Simulation summary

compound  system  functional  remark  ΔE_ads, reactive, from the gas phase (exothermic < 0) [eV]
SiH3 adsorbed on Cl-terminated Si(100)-(2×1) with one Cl per dimer atom  coverage 0.85 per nm², reacted: SiH3Cl (with Cl from the surface, unbound)  HSE06-D3//r2SCAN+rVV10  not checked against measurements; other products may be lower  -0.91
AlMe2Cl adsorbed on bare Nb(110)  coverage 0.81 per nm², reacted: split into AlCH3 (on Nb), CH3 (on Nb) and Cl (on Nb), 1 Al-C and 1 Al-Cl bonds opened  rev-vdW-DF2  the same calculation in r2SCAN+rVV10 missed its lab check; counts from the monomer, though the vapour can be largely dimers; other products may be lower  -3.16
TiCl4 adsorbed on GaAs(110) with one OH on each top Ga and one H on each top As  coverage 0.74 per nm², reacted: split into TiOCl3 (with O from the surface, unbound) and Cl (on Ga), 1 Ti-Cl bond opened  RPBE-D3//r2SCAN+rVV10  not checked against measurements; the surface is metastable, as it has a lower form; other products may be lower  -1.81
HF adsorbed on amorphous HfO2 with 6.7 F per nm²  coverage 0.84 per nm², reacted: split into F (on Hf) and H (on O), 1 F-H bond opened  RPBE-D3//r2SCAN+rVV10  not checked against measurements; one small patch, and a learned potential made the glass; the surface is metastable, as it has a lower form; other products may be lower  -1.21
trimethyl(pyrrolidino)silane adsorbed on bare monoclinic WO3(001)  coverage 0.92 per nm², reacted: its Si on 1 O, rearranged, and in the adsorbate 1 Si-C bond opened and 1 C-N bond formed  r2SCAN+rVV10  not checked against measurements; electrons probably enter the slab's conduction band, so it's sensitive to the cell and method; other products may be lower  -2.42
NF3 adsorbed on Si0.5Ge0.5(100)-(2×1), with one H on each dimer atom  coverage 0.82 per nm², reacted: split into NF2 (on Ge) and F (on Si), 1 F-N bond opened  ωB97M-V//r2SCAN+rVV10  not checked against measurements; one random arrangement of the alloy; other products may be lower  -3.04
CdMe2 adsorbed on bare Cu(111)  coverage 1.14 per nm², reacted: split into CdCH3 (on Cu) and CH3 (on Cu), 1 Cd-C bond opened  rev-vdW-DF2  the same calculation in r2SCAN+rVV10 missed its lab check; other products may be lower  -1.21
butanal adsorbed on dried amorphous SiO2, with strained, exposed Si and 1.4 free OH per nm²  coverage 0.69 per nm², reacted: its O on 1 Si, 1 of its C on 1 O, inserted into a surface bond, and in the surface 1 Si-O bond opened  RPBE-D3//r2SCAN+rVV10  the same calculation in r2SCAN+rVV10 missed its lab check; one small patch, and a learned potential made the glass; the surface is metastable, as it has a lower form; other products may be lower  -2.01
H2O on clean amorphous InGaZnO4  coverage 0.86 per nm², reacted: split into OH (on Ga and In) and H (on O), 1 O-H bond opened  ωB97M-V//r2SCAN+rVV10  not checked against measurements; one small patch, and a learned potential made the glass; other products may be lower  -1.48
atomic O adsorbed on Ge(110), with one H on each top Ge atom  coverage 0.74 per nm², reacted: OH (with H from the surface, on Ge)  RPBE-D3//r2SCAN+rVV10  not checked against measurements; other products may be lower  -5.28
SiMe3(NHSiMe3) adsorbed on bare Ir(111)  coverage 0.98 per nm², reacted: split into Si2C4H13N (on Ir) and 2 × CH3 (on Ir), 2 Si-C bonds opened  r2SCAN+rVV10  this method missed its lab check; other products may be lower  -1.61
HBr on clean W(110)  coverage 0.88 per nm², reacted: split into Br (on W) and H (on W), 1 Br-H bond opened  rev-vdW-DF2  the same calculation in r2SCAN+rVV10 missed its lab check; other products may be lower  -2.94